DFT results

formula  space group  functional  remark  result
AlHPRb  P6_3mc, no. 186  AM05  -  hole effective mass (harmonic mean over directions) 0.828 m_e
BaSe3  P4/mbm, no. 127  rev-vdW-DF2  -  hole effective mass (harmonic mean over directions) 0.575 m_e; VRH shear modulus G 26.96 GPa; E_Hill 67.35 GPa; relative energy E_rel (reference: P-421m structure) 45.71 meV/atom; VRH Poisson's ratio 0.249
LaO8ScV2  I-4m2, no. 119  DFT (r2SCAN)  doubtful  hole effective mass (harmonic mean over directions) 1.477 m_e
Br5ClSTl2  I4mm, no. 107  DFT (PBEsol)  doubtful  hole effective mass (harmonic mean over directions) 0.940 m_e
CsSSeY  R3m, no. 160  MS-B86bl  doubtful  hole effective mass (harmonic mean over directions) 0.704 m_e
K3ORb3Te2  Fmm2, no. 42  DFT (PBEsol)  -  hole effective mass (harmonic mean over directions) 0.631 m_e; VRH shear modulus G 8.84 GPa; E_Hill 21.77 GPa; maximum phonon frequency at Γ (simulation cell) 318.6 cm⁻¹; ΔE_mix vs. Fm-3m Rb6OTe2 and Fm-3m K6OTe2 3.241 meV/atom; VRH Poisson's ratio 0.231
O7Sr2V2  C2/m, no. 12  DFT (PBEsol)  -  hole effective mass (harmonic mean over directions) 2.818 m_e; VRH shear modulus G 23.64 GPa; E_Hill 63.16 GPa; VRH Poisson's ratio 0.336; polycrystalline longitudinal sound velocity 5.144 km s⁻¹; S-wave velocity of the polycrystalline material 2.555 km s⁻¹
Rb2GeF2Cl4  C2/m  r²SCAN+SOC  doubtful  hole effective mass (harmonic mean over directions) 1.605 m_e
O8Ta2Zn3  Cmce, no. 64  LDA+U  doubtful  hole effective mass (harmonic mean over directions) 2.250 m_e
BBa2GaK2O6  Cm, no. 8  PBEsol+D3(BJ)  doubtful  hole effective mass (harmonic mean over directions) 4.850 m_e
CN2Zn  R-3m, no. 166  LAK  doubtful  hole effective mass (harmonic mean over directions) 0.884 m_e
ordered LaTa0.5Nb0.5O4  Cm, no. 8  DFT (r2SCAN)  doubtful  hole effective mass (harmonic mean over directions) 2.631 m_e
Br6GeRbSb  P312, no. 149  MS-B86bl  doubtful  hole effective mass (harmonic mean over directions) 6.557 m_e
Cu3In2O6Y  C2/m, no. 12  SOGGA  doubtful  hole effective mass (harmonic mean over directions) 4.394 m_e
LuInB2O6  R-3  DFT (r2SCAN)  -  hole effective mass (harmonic mean over directions) 1.520 m_e
Cd5O6Sr  C2/m, no. 12  DFT (PBEsol)  doubtful  hole effective mass (harmonic mean over directions) 0.927 m_e
TiHfPtSe6  P312  r²SCAN+rVV10  -  hole effective mass (harmonic mean over directions) 0.345 m_e
Cu2F2SSeSr2  P4mm, no. 99  DFT (PBEsol)  doubtful  hole effective mass (harmonic mean over directions) 0.707 m_e
ordered In0.75Al0.25P0.5Sb0.5  Cmm2, no. 35  DFT (r2SCAN)  -  hole effective mass (harmonic mean over directions) 0.140 m_e
CaS3SrZn  C2/c, no. 15  DFT (PBEsol)  -  hole effective mass (harmonic mean over directions) 0.515 m_e
Ba3Ga2O6  I4/mmm, no. 139  TASK  -  hole effective mass (harmonic mean over directions) 1.212 m_e
K2GeCl6  I4/m  SCAN  doubtful  hole effective mass (harmonic mean over directions) 1.904 m_e
ordered ZnS0.25Te0.75  I-42m, no. 121  DFT (r2SCAN)  -  hole effective mass (harmonic mean over directions) 0.267 m_e
Ag2AuF6Na3  C2/m, no. 12  DFT (PBEsol)  doubtful  hole effective mass (harmonic mean over directions) 5.713 m_e